Simulation summary

| formula | symmetry | case | theory | result |
|---|---|---|---|---|
| (100)-oriented Cs2IrCl4Br2 surface | I4/mmm | 11.1 Å thin film | PBEsol | D(E) averaged from about 0.2 eV below to about 0.2 eV above E_F 0.833 states/eV per atom; spin polarization near the Fermi level -75.43 %; largest on-site spin moment 0.568 μ_B |
| VPt3 intermetallic | P2_1/m | (001) surface, 8.9 Å thin film | PBEsol | D(E) averaged from about 0.2 eV below to about 0.2 eV above E_F 0.906 states/eV per atom; spin polarization near the Fermi level 24.46 %; largest on-site spin moment 0.752 μ_B |
| TiRu3Al2 intermetallic | P4/mmm | (110) surface, 8.5 Å thin film | PBEsol | D(E) averaged from about 0.2 eV below to about 0.2 eV above E_F 0.804 states/eV per atom |
| PtPd5 intermetallic | P-6m2 | (11-20) surface, 5.4 Å thin film | HSE06 | D(E) averaged from about 0.2 eV below to about 0.2 eV above E_F 1.110 states/eV per atom |
| strontium iridium arsenide (SrIr2As2) | I4/mmm | - | HSE06 | D(E) averaged from about 0.2 eV below to about 0.2 eV above E_F 0.341 states/eV per atom |
| VTaCSe2 | P3m1 | - | rVV10 | D(E) averaged from about 0.2 eV below to about 0.2 eV above E_F 0.245 states/eV per atom; modulus of rigidity (Hill average) 42.86 GPa; Hill-averaged Young's modulus 106.4 GPa; elastic stiffness c11 233.9 GPa; elastic stiffness c12 51.00 GPa; elastic stiffness c13 20.86 GPa |
| TbNiAl2 | Cmcm | - | HSE06 | D(E) averaged from about 0.2 eV below to about 0.2 eV above E_F 0.369 states/eV per atom; spin polarization near the Fermi level -34.45 %; largest on-site spin moment 6.101 μ_B |
| lanthanum ruthenium iridium phosphide (LaRuIrP2) | P4/nmm | (100) surface, 6.3 Å thin film | r2SCAN+SOC | D(E) averaged from about 0.2 eV below to about 0.2 eV above E_F 0.705 states/eV per atom |